BaSnPCl [No. 160] by PW91 → atomic volume 33 Å^3/atom
CrTaSe$_4$ [No. 65] by PET-OMat-S (machine-learned potential) → atomic volume 23 Å^3/atom
MgCdHg2Se4 [Pmm2] by r2SCAN → atomic volume 29 Å^3/atom
ordered Na$_{0.5}$Li$_{0.5}$BO$_2$ [No. 5] by PBE → atomic volume 8 Å^3/atom
Ti2NbVSi4 [Pmmm], +3% biaxial strain in the (001) plane by PBE → atomic volume 15 Å^3/atom
TiWSi4 [Cmmm] by PBEsol → atomic volume 14 Å^3/atom
TaSiCSn [No. 31] by PBEsol → atomic volume 15 Å^3/atom
SrNi$_2$As$_2$ [No. 139], +2% biaxial strain in the (001) plane by PBE → atomic volume 18 Å^3/atom
Ni$_2$AlAs [No. 26], +1% biaxial strain in the (100) plane by PBEsol → atomic volume 13 Å^3/atom
BaTaO3 [Pm-3m] by PBE → atomic volume 14 Å^3/atom
CuAgLi4As2 [R3m] by PBE → atomic volume 15 Å^3/atom
InCrF$_4$ [No. 215] by MACE-MPA-0 (machine-learned potential) → atomic volume 23 Å^3/atom
CsCaBr$_3$ (cesium calcium bromide) [No. 194] by PBE+D3 → atomic volume 38 Å^3/atom
Ce2YScO6 [P3m1] by CHGNet 0.3.0 (machine-learned potential) → atomic volume 14 Å^3/atom
ordered PbTi$_{0.5}$Hf$_{0.5}$O$_3$ [No. 99] by PBEsol → atomic volume 13 Å^3/atom
MoCoSr2O6 [Fm-3m] by PBEsol → atomic volume 12 Å^3/atom